DFT results

rhombohedral CuZnSTe(11-20) (space group R3m), 7.6 Å film / r2SCAN meta-GGA / IP 5.42 eV